At the LDA level, ScMo2Si2 (P4/mbm) (on the lattice of ScNb2Si2) shows a density of states N(E) averaged over approximately E_F ± 0.2 eV of 0.700 states/eV per atom.
At the r²SCAN level, Cr2InB (P6_3/mmc) shows a density of states N(E) averaged over approximately E_F ± 0.2 eV of 0.501 states/eV per atom, a spin polarization near the Fermi level of 30.69 % and a maximum site-projected spin moment of 1.431 Bohr magnetons.
At the rev-vdW-DF2 level, HfZrCSe (P6_3mc) shows a density of states N(E) averaged over approximately E_F ± 0.2 eV of 0.189 states/eV per atom.
At the r²SCAN level, Ta4WV (P4/mmm) shows a density of states N(E) averaged over approximately E_F ± 0.2 eV of 1.171 states/eV per atom.
According to LDA, Ir2Cu3Al3 (P-62m) has a density of states N(E) averaged over approximately E_F ± 0.2 eV of 0.275 states/eV per atom.
According to r2SCAN+D3(BJ), TiSnTaSe6 (P3m1) (ε_biax = +2% in the (10-10) plane) has a density of states N(E) averaged over approximately E_F ± 0.2 eV of 0.337 states/eV per atom, an elastic strain energy of 4.754 meV/atom and an average in-plane stress (σ_xx + σ_yy)/2 (tensile > 0) of 1.561 GPa.
At the HSE06 level, BaZnAl3 (I4mm) shows a density of states N(E) averaged over approximately E_F ± 0.2 eV of 0.244 states/eV per atom, a Voigt–Reuss–Hill shear modulus of 43.22 GPa, a polycrystalline Young's modulus (Hill) of 102.2 GPa, an elastic tensor component C11 of 103.7 GPa, an elastic tensor component C12 of 15.35 GPa and an elastic tensor component C13 of 37.93 GPa.
At the HSE06 level, BaMgIn3 (I-4m2) (ε_biax = -0.5% in the (001) plane) shows a density of states N(E) averaged over approximately E_F ± 0.2 eV of 0.264 states/eV per atom, an elastic strain energy of 0.332 meV/atom and an average in-plane stress (σ_xx + σ_yy)/2 (tensile > 0) of -0.399 GPa.
At the r²SCAN level, HfNbZnIn (P4mm) shows a density of states N(E) averaged over approximately E_F ± 0.2 eV of 0.525 states/eV per atom and an average band velocity magnitude at E_F of 4.153 10⁵ m/s.
At the r²SCAN level, Ni3S (Cmcm) (+4.5% biaxial strain in the (001) plane, other dimensions held) shows a density of states N(E) averaged over approximately E_F ± 0.2 eV of 1.053 states/eV per atom, an elastic strain energy of 60.33 meV/atom and an average in-plane stress (σ_xx + σ_yy)/2 (tensile > 0) of 16.15 GPa.
According to PBEsol, ScPd2InGa2 (P-3m1) has a density of states N(E) averaged over approximately E_F ± 0.2 eV of 0.497 states/eV per atom, a Voigt–Reuss–Hill shear modulus of 31.24 GPa, a polycrystalline Young's modulus (Hill) of 85.57 GPa, an elastic tensor component C11 of 192.1 GPa, an elastic tensor component C12 of 110.5 GPa and an elastic tensor component C13 of 70.01 GPa.
According to PBEsol, TiWN (Imma) has a density of states N(E) averaged over approximately E_F ± 0.2 eV of 0.512 states/eV per atom, a Voigt–Reuss–Hill shear modulus of 131.0 GPa, a polycrystalline Young's modulus (Hill) of 338.8 GPa, a direction-averaged Drude plasma frequency of 4.163 eV, a bulk resistivity × MFP, directional mean of 12.13 10⁻¹⁶ Ω m² and a Poisson's ratio (Hill) of 0.293.
According to HISS, V7Cr (I4/mmm) has a density of states N(E) averaged over approximately E_F ± 0.2 eV of 1.011 states/eV per atom.
At the r2SCAN+D3(BJ) level, Y2Rh2In (Immm) shows a density of states N(E) averaged over approximately E_F ± 0.2 eV of 0.573 states/eV per atom.
According to r2SCAN+D3(BJ)-ATM, Rh2PdZn3 (P4/mmm) (under 4 GPa pressure) has a density of states N(E) averaged over approximately E_F ± 0.2 eV of 0.352 states/eV per atom.
At the HLE17 level, CdCuZn2 (P4/mmm) (at the lattice parameters of AgCuZn2) shows a density of states N(E) averaged over approximately E_F ± 0.2 eV of 0.208 states/eV per atom.
According to PBEsol, TiCu2Al3 (P4/mmm) has a density of states N(E) averaged over approximately E_F ± 0.2 eV of 0.391 states/eV per atom, a Voigt–Reuss–Hill shear modulus of 66.85 GPa, a polycrystalline Young's modulus (Hill) of 170.8 GPa, an elastic tensor component C11 of 200.3 GPa, an elastic tensor component C12 of 80.65 GPa and an elastic tensor component C13 of 108.0 GPa.
According to HSE06, TiZrCN (R3m) has a density of states N(E) averaged over approximately E_F ± 0.2 eV of 0.232 states/eV per atom and an average band velocity magnitude at E_F of 8.264 10⁵ m/s.
At the HISS level, Ti3MoSi2 (P4/mmm) shows a density of states N(E) averaged over approximately E_F ± 0.2 eV of 0.314 states/eV per atom.
According to r²SCAN, MoP2 (Cmc2_1) (ε_biax = -2% in the (100) plane) has a density of states N(E) averaged over approximately E_F ± 0.2 eV of 0.173 states/eV per atom, an elastic strain energy of 15.64 meV/atom and an average in-plane stress (σ_xx + σ_yy)/2 (tensile > 0) of -8.610 GPa.
At the AM05 level, infinite-layer SrCuO2 shows a density of states N(E) averaged over approximately E_F ± 0.2 eV of 0.183 states/eV per atom and an average band velocity magnitude at E_F of 6.601 10⁵ m/s.
According to PBEsol, YCuGa2Al4 (P4/mmm) has a density of states N(E) averaged over approximately E_F ± 0.2 eV of 0.294 states/eV per atom.
At the rSCAN level, CrCo2Al (Fm-3m) (ε_biax = +1% in the (001) plane) shows a density of states N(E) averaged over approximately E_F ± 0.2 eV of 0.666 states/eV per atom, an average band velocity magnitude at E_F of 1.929 10⁵ m/s, a spin polarization near the Fermi level of 88.47 % and a maximum site-projected spin moment of 1.678 Bohr magnetons.
According to vdW-DF-C09, Sc3Se2S2 (C2/m) (ε_biax = +2% in the (001) plane) has a density of states N(E) averaged over approximately E_F ± 0.2 eV of 0.314 states/eV per atom.
According to r²SCAN, ZrMoN (P4/nmm) (under 8 GPa pressure) has a density of states N(E) averaged over approximately E_F ± 0.2 eV of 0.389 states/eV per atom.
According to LDA, La2Ag2ZnHgGa4 (C222) has a density of states N(E) averaged over approximately E_F ± 0.2 eV of 0.350 states/eV per atom.
At the r²SCAN level, WAlO4 (Cmmm) (ε_biax = +3.6% in the (010) plane) shows a density of states N(E) averaged over approximately E_F ± 0.2 eV of 0.165 states/eV per atom, an elastic strain energy of 44.11 meV/atom and an average in-plane stress (σ_xx + σ_yy)/2 (tensile > 0) of 18.32 GPa.
According to HSE06, BaAuZn2 (R-3m) has a density of states N(E) averaged over approximately E_F ± 0.2 eV of 0.504 states/eV per atom and an average band velocity magnitude at E_F of 6.261 10⁵ m/s.
At the r²SCAN level, D022 TaNi3 (I4/mmm) shows a density of states N(E) averaged over approximately E_F ± 0.2 eV of 0.364 states/eV per atom and an average band velocity magnitude at E_F of 4.528 10⁵ m/s.
At the PBEsol level, Ta2PdSi2 (Immm) (at the lattice parameters of Zr2PdSi2) shows a density of states N(E) averaged over approximately E_F ± 0.2 eV of 0.328 states/eV per atom.
According to HSE06, Mo4ZrN4 (I4/m) has a density of states N(E) averaged over approximately E_F ± 0.2 eV of 0.339 states/eV per atom.
At the r²SCAN level, CaRuIrAs2 (I-4m2) shows a density of states N(E) averaged over approximately E_F ± 0.2 eV of 0.350 states/eV per atom, a direction-averaged Drude plasma frequency of 3.942 eV, a free-carrier plasma energy in the ab plane of 3.895 eV, a c-axis Drude plasma frequency of 4.034 eV, a bulk resistivity × MFP, directional mean of 17.98 10⁻¹⁶ Ω m² and a basal-plane ρλ of 19.15 10⁻¹⁶ Ω m².